First-principles data

PBEsol on HSE06 geometries run on Al1 N1, Mn_Al, charge +2, spin 1, about C3v symmetry, nucleus: Al with 4 N at 1.86 to 2.00 Å, 3.1 Å from the atom with the most spin, mean of 3 alike finished: ²⁷Al CQ = 10.7 MHz, site spin magnetisation (Voronoi-cell integration) = 0.008 electrons
DFT-HSE06 run on alpha-Al2O3 in R-3c, No. 167, Au_Al, charge 0, spin 1, about C3 symmetry, nucleus: Al with 6 O at 1.86 to 2.00 Å, 2.74 Å from the atom with the most spin finished: ²⁷Al CQ = 3.62 MHz, electric field gradient asymmetry parameter = 0.00, site spin magnetisation (Voronoi-cell integration) = -0.004 electrons, Ns↑ − Ns↓ in the atom's PAW sphere = -0.001 electrons, atomic p spin population ρp (PAW sphere) = -0.002 electrons, d contribution to the site's PAW-sphere spin magnetisation = -0.001 electrons